Within GGA-PBE, CdMn$_3$Te$_4$ (space group P-3m1) (remark: not the ground state) is found to have a lowest Γ-point phonon frequency excluding acoustic modes (imaginary reported as negative) of 40.56 cm^-1.

Within MACE-MPA-0 (machine-learned potential), FeCoPt$_2$ (space group Pmmm) is found to have a G$_{Hill}$ of 95.41 GPa, a Young's modulus (Voigt–Reuss–Hill average) of 249.3 GPa, a polycrystalline Poisson's ratio ν (Hill average) of 0.306, an isotropic aggregate V$_P$ of 4.749 km s⁻¹, a transverse elastic wave velocity in the polycrystal of 2.509 km s⁻¹ and a Debye temperature (elastic) of 347.9 K.

Within GGA-PBEsol, GaBAsSb (space group R3m) is found to have a length of lattice vector a of 3.843 Å and a lattice constant c of 19.10 Å.

Within GGA-PBEsol, InGa$_2$Sb$_3$ (space group I-4m2) is found to have an average volume per atom of 30.5 Å3/atom.

Within GGA-PBE, HfTi$_4$N$_5$(001) (space group Immm) (7.6 Å film) is found to have an average nearest-neighbour interatomic distance of 2.036 Å, a slab thickness between the outermost nuclei of 6.077 Å and a minimum distance between any two atoms of 1.998 Å.

The Pb$_{In}$ defect in AuAg$_9$In$_2$ (space group P4/mmm) (1 in 4) was studied in GGA-PBEsol (remark: doubtful), where its substitutional energy equals 0.77 eV.

Within PBE+D3(BJ), α-Ga$_2$O$_3$(0001) (space group R-3c) (6.8 Å film) is found to have a surface energy per unit area of 1.37 J m⁻².

S substituting for Cl in Na3OCl (space group Pm-3m) (1 in 8) was studied in r²SCAN, where its theoretical largest E$_g$ near the Fermi energy equals 2.845 eV and its theoretical occupied-unoccupied gap equals 0.000 eV.

NbW$_3$ (space group Cmmm) was studied in DFT-LDA, where its near-Fermi-level density of states (DOS, window half-width ≈ 0.2 eV) equals 0.407 states/eV per atom and its average v$_F$ equals 7.325 10⁵ m/s.

Within HSE06@PBE, a two-dimensional crystal of Sb$_4$Se$_3$Te$_3$ (space group Cm) (2 layers) (remark: doubtful) is found to have a CBM depth below vacuum of 4.66 eV.

Within GGA-PBEsol, NbW$_7$C$_8$ (space group Fm-3m) (remark: doubtful: the cell and its end members may not have kept one structure) is found to have an energy relative to the composition-weighted average of NbC and WC in their Fm-3m forms of -11.21 meV atom⁻¹.

Within GGA-PBEsol, H-phase Ti$_2$AlC(11-20) (4.6 Å film) is found to have a near-Fermi-level density of states (DOS, window half-width ≈ 0.2 eV) of 0.839 states/eV per atom.

A two-dimensional crystal of TaS$_2$ was studied in r²SCAN, where its near-Fermi-level density of states (DOS, window half-width ≈ 0.4 eV) equals 0.447 states/eV per atom.

Ru(311) (space group Fm-3m) (13.5 Å film) was studied in PET-OMAD-S (machine-learned potential), where its surface energy per unit area equals 3.29 J m⁻².

Within PET-OMat-S (machine-learned potential), B11 ZrAg(100) (space group P4/nmm) (8.6 Å film) is found to have a surface energy per unit area of 1.54 J m⁻².

Cd$_4$HgZnSe$_3$Te$_3$ (space group Cm) was studied in SevenNet-l3i5 (machine-learned potential), where its transverse elastic wave velocity in the polycrystal equals 1.468 km s⁻¹ and its Debye temperature (elastic) equals 154.6 K.